{"formula": "R-3m LiCoO2(10-14) on P-4m2 AlInP2(001) [zincblende (100)]", "xc": "r²SCAN+rVV10 with HSE06 band edges", "valence offset (film less substrate) [eV]": -1.43, "conduction offset (film less substrate) [eV]": 0.632}
{"formula": "monoclinic Bi2Se3O10 (100)/cubic Si (100) heterojunction", "xc": "r²SCAN+rVV10 with HSE06 band edges", "valence offset (film less substrate) [eV]": -3.08, "conduction offset (film less substrate) [eV]": 0.501}
{"formula": "SnSe (100) [Pnma]/rhombohedral BaTiF6 (11-20) heterojunction", "xc": "r²SCAN+rVV10 with HSE06 band edges", "valence offset (film less substrate) [eV]": 5.77, "conduction offset (film less substrate) [eV]": 0.115}
{"formula": "I4/mmm Ba2HfS4(001) on Fd-3m Ge(111)", "xc": "r²SCAN+rVV10 with HSE06 band edges", "valence offset (film less substrate) [eV]": -2.22, "conduction offset (film less substrate) [eV]": -1.26}
{"formula": "I-42d SiO2(110) on Fm-3m HfO2(110), fit 2", "xc": "r²SCAN+rVV10 with HSE06 band edges", "valence offset (film less substrate) [eV]": -1.45, "conduction offset (film less substrate) [eV]": 0.944}
{"formula": "tetragonal Ba4As2O (001)/tetragonal InGaP2 (001) [zincblende (100)] heterojunction", "xc": "r²SCAN+rVV10 with HSE06 band edges", "valence offset (film less substrate) [eV]": 0.789, "conduction offset (film less substrate) [eV]": 0.141}
{"formula": "monoclinic InTaO4 (11-1)/β-Ba2TiO4 (001) heterojunction, lattice match 2", "xc": "r²SCAN+rVV10 with HSE06 band edges", "valence offset (film less substrate) [eV]": -0.841, "conduction offset (film less substrate) [eV]": -1.25}
{"formula": "Fd-3m Ge(100) on Cmce Ba2PdF6(100)", "xc": "r²SCAN+rVV10 with HSE06 band edges", "valence offset (film less substrate) [eV]": 3.31, "conduction offset (film less substrate) [eV]": -0.0402}
{"formula": "tetragonal BaS3 (100)/TiSi2-type RuAl2 (001) heterojunction, lattice match 2", "xc": "r²SCAN+rVV10 with HSE06 band edges", "valence offset (film less substrate) [eV]": -1.46, "conduction offset (film less substrate) [eV]": 0.395}
{"formula": "cubic SrTiO3 (110)/tetragonal BaTiO3 (110) heterojunction, lattice match 2", "xc": "r²SCAN+rVV10 with HSE06 band edges", "valence offset (film less substrate) [eV]": 0.0265, "conduction offset (film less substrate) [eV]": 0.0776, "measured": "the interface of SrTiO3 with BaTiO3: valence band offset = 0 eV (in size)"}
{"formula": "F-43m ZnS(110) on I4/mmm Tb2O2Te(101)", "xc": "r²SCAN+rVV10 with HSE06 band edges", "remark": "4f levels left out", "valence offset (film less substrate) [eV]": -1.40, "conduction offset (film less substrate) [eV]": 0.237}
{"formula": "hexagonal ZnO (10-10)/tetragonal HfO2 (001) heterojunction", "xc": "r²SCAN+rVV10 with HSE06 band edges", "valence offset (film less substrate) [eV]": 1.36, "conduction offset (film less substrate) [eV]": -2.42, "measured": "the interface of HfO2 with ZnO: conduction band offset = 2.29 eV (HfO2's edge is the higher)"}
{"formula": "tetragonal Ca4As2O (001)/cubic GaP (110) heterojunction", "xc": "r²SCAN+rVV10 with HSE06 band edges", "valence offset (film less substrate) [eV]": 0.186, "conduction offset (film less substrate) [eV]": -0.167}
{"formula": "tetragonal PrOI (001)/tetragonal MgF2 (100) heterojunction", "xc": "r²SCAN+rVV10 with HSE06 band edges", "remark": "4f levels left out", "valence offset (film less substrate) [eV]": 4.89, "conduction offset (film less substrate) [eV]": -0.417}
{"formula": "P63/mmc MoS2(0001) on Fm-3m NaI(100)", "xc": "r²SCAN+rVV10 with HSE06 band edges", "valence offset (film less substrate) [eV]": 0.518, "conduction offset (film less substrate) [eV]": -2.50}
{"formula": "orthorhombic Cs2S3 (110)/trigonal SnSe2 (0001) heterojunction", "xc": "r²SCAN+rVV10 with HSE06 band edges", "valence offset (film less substrate) [eV]": 0.649, "conduction offset (film less substrate) [eV]": 1.80}
{"formula": "trigonal GeO2 (10-10)/tetragonal AgInSe2 (101) heterojunction", "xc": "r²SCAN+rVV10 with HSE06 band edges", "valence offset (film less substrate) [eV]": -2.96, "conduction offset (film less substrate) [eV]": 1.59}
{"formula": "orthorhombic CaTiO3 (010)/tetragonal K2HgO2 (001) heterojunction", "xc": "r²SCAN+rVV10 with HSE06 band edges", "valence offset (film less substrate) [eV]": 0.503, "conduction offset (film less substrate) [eV]": 1.14}
{"formula": "orthorhombic Si2N2O (010)/rhombohedral TlSbTe2 (10-14) heterojunction", "xc": "r²SCAN+rVV10 with HSE06 band edges", "valence offset (film less substrate) [eV]": -2.00, "conduction offset (film less substrate) [eV]": 4.53}
{"formula": "rock-salt TmN (100)/trirutile MgSb2O6 (100) heterojunction", "xc": "r²SCAN+rVV10 with HSE06 band edges", "remark": "4f levels left out", "valence offset (film less substrate) [eV]": 2.16, "conduction offset (film less substrate) [eV]": -0.175}
{"formula": "P2/c InNbO4(110) on Fm-3m GeTe(110)", "xc": "r²SCAN+rVV10 with HSE06 band edges", "valence offset (film less substrate) [eV]": -3.95, "conduction offset (film less substrate) [eV]": 0.639}
{"formula": "α-Zn2SiO4 (11-20)/ferroelectric orthorhombic ZrO2 (110) heterojunction", "xc": "r²SCAN+rVV10 with HSE06 band edges", "valence offset (film less substrate) [eV]": -0.348, "conduction offset (film less substrate) [eV]": -0.998}
{"formula": "hexagonal Si3N4 (11-20)/cubic CsAu (110) heterojunction", "xc": "r²SCAN+rVV10 with HSE06 band edges", "valence offset (film less substrate) [eV]": -0.780, "conduction offset (film less substrate) [eV]": 3.94}
{"formula": "tetragonal Ba2OTe (001)/trigonal SiO2 (10-11) heterojunction, lattice match 2", "xc": "r²SCAN+rVV10 with HSE06 band edges", "valence offset (film less substrate) [eV]": 2.91, "conduction offset (film less substrate) [eV]": -2.54}